Simulation summary

[GGA-PBEsol] Pt2Al3 [#164]: product of resistivity and electron mean free path along the c direction = 27.57 10⁻¹⁶ Ω m²
[PBE+D3] B1 lanthanum monoantimonide, (001) biaxial strain, ε = -1%: product of resistivity and electron mean free path along the c direction = 93.79 10⁻¹⁶ Ω m²
[GGA-PBEsol] L1₁-ordered PtCu, pressure: 15 GPa: product of resistivity and electron mean free path along the c direction = 14.02 10⁻¹⁶ Ω m²
[GGA-PBEsol] Au5Sn [#155], +0.8% uniaxial strain parallel to [0001]: product of resistivity and electron mean free path along the c direction = 18.20 10⁻¹⁶ Ω m², uniaxial stress (tension positive) = 0.955 GPa
[r²SCAN] α-ditantalum carbide [#164], (0001) biaxial strain, ε = -3.6%: product of resistivity and electron mean free path along the c direction = 21.58 10⁻¹⁶ Ω m², energy relative to the unstrained structure = 71.33 meV atom⁻¹, average in-plane stress (tensile positive) = -24.33 GPa
[GGA-PBEsol] NiZn3 [#123], at the lattice parameters of NiCu3: product of resistivity and electron mean free path along the c direction = 6.122 10⁻¹⁶ Ω m²
[r²SCAN] dimolybdenum nitride (Mo2N) [#136], at the lattice parameters of Ti2N: product of resistivity and electron mean free path along the c direction = 7.083 10⁻¹⁶ Ω m²
[r²SCAN] β-strontium disilicide: product of resistivity and electron mean free path along the c direction = 38.24 10⁻¹⁶ Ω m²
[GGA-PBEsol] TaWMoC2 [#160]: product of resistivity and electron mean free path along the c direction = 13.75 10⁻¹⁶ Ω m²
[GGA-PBEsol] phi-AgIn2 [#140], pressure: 1 GPa: product of resistivity and electron mean free path along the c direction = 9.776 10⁻¹⁶ Ω m²
[r²SCAN] hexagonal close-packed zinc metal: product of resistivity and electron mean free path along the c direction = 8.425 10⁻¹⁶ Ω m²
[r²SCAN] cubic rhenium(VI) oxide, (111) biaxial strain, ε = -1%: product of resistivity and electron mean free path along the c direction = 12.68 10⁻¹⁶ Ω m², energy relative to the unstrained structure = 2.671 meV atom⁻¹, average in-plane stress (tensile positive) = -3.280 GPa